Calculated properties

Calculations on the gas-phase dissociative electron attachment e⁻ + CoCl2(C2H4) → CoCl(C2H4)⁻ + Cl with PBE0-D3(BJ)//ωB97X-D3(BJ) (remark: not checked against measurements) yield a minimum energy thermochemically required for the reaction at 0 K of 2.18 eV.

Calculations on the MoF4Cl⁺ + F + 2e⁻ channel in electron ionization of gaseous MoF5Cl with r2SCAN-D4//ωB97X-D3(BJ) (remark: not checked against measurements) yield a minimum energy thermochemically required for the reaction at 0 K of 13.25 eV.